Computed values

| Formula | Case | Functional | Remark | Result |
|---|---|---|---|---|
| gas-phase reaction Sr(C5Me5)2 + HF → Sr(C5Me5)F + C5Me5H | - | ωB97M(2)//PBE0-D3(BJ) | not checked against measurements; the saddle lies below the separated products; the reactants first form a complex; the barrier from the reactants' complex may be much higher | activation enthalpy at 298 K (one step, from separated reactants) -50.3 kJ/mol |
| the gas-phase reaction Si(CH3)3(N(CH3)2) + cyclo[OSiH2OSiH2OSiH2OSiH2] → Si(CH3)3(OSiH2OSiH2OSiH2OSiH2N(CH3)2) | second reactant: a molecular model of a siloxane ring of four Si; surface modeled: silica | PBE0-D3(BJ)//ωB97X-D3(BJ) | not checked against measurements | activation enthalpy at 298 K (from separated reactants, singlet path) 91.7 kJ/mol |
| the gas-phase reaction Mo(NEtMe)4 → MoH(NEtMe)3 + MeN=CHMe | - | ωB97M-V//PBE0-D3(BJ) | not checked against measurements; the saddle lies below the separated products; the products need a change of spin | activation enthalpy at 298 K (one step) 115.8 kJ/mol; Gibbs energy of activation at 298 K and 1 bar (one step) 119 kJ/mol; Gibbs energy of activation at 500 K and 1 bar (one step) 120 kJ/mol; Gibbs energy of activation at 700 K and 1 bar (one step) 120 kJ/mol |
| gas-phase reaction Ru(cymene) + Si(OH)4 → RuH(OSi(OH)3)(cymene) | second reactant: a molecular model of a silanol, in a model with no Si-H; surface modeled: silica; cymene: p-cymene | PW6B95-D3(BJ)//ωB97X-D3(BJ) (ωB97X-V for some structures) | not checked against measurements; another of the model's groups binds in the highest saddle, which may lie too low | activation enthalpy at 298 K (from separated reactants, triplet path) 16.2 kJ/mol |
| gas-phase ligand-exchange reaction BCl3 + Al(CH3)3 → BCl2CH3 + Al(CH3)2Cl | - | ωB97M-V//ωB97X-D3(BJ) | not checked against measurements | activation enthalpy at 298 K (from separated reactants, singlet path) -0.2 kJ/mol |
| gas-phase abstraction reaction of PtCl2(CO)2 with SiH3 to give PtCl(CO)2 and SiH3Cl | - | PBE0-D3(BJ)//ωB97X-D3(BJ) | the same calculation in ωB97M-V missed its lab check on activation energies; strong spin-orbit coupling is left out | activation enthalpy at 298 K (from separated reactants, doublet path) -54.6 kJ/mol |
| gas-phase abstraction reaction of AlF3 with SiH3 to give AlF2 and SiH3F | - | CCSD(T)//ωB97X-D3(BJ) | the same calculation in ωB97M-V missed its lab check on activation energies; the saddle lies below the separated products | activation enthalpy at 298 K (from separated reactants, doublet path) 19.2 kJ/mol |
| gas-phase reaction Lu(OiPr)3 → LuH(OiPr)2 + Me2CO | - | CCSD(T)//PBE0-D3(BJ) | not checked against measurements; the saddle lies below the separated products | activation enthalpy at 298 K (one step) 109.1 kJ/mol |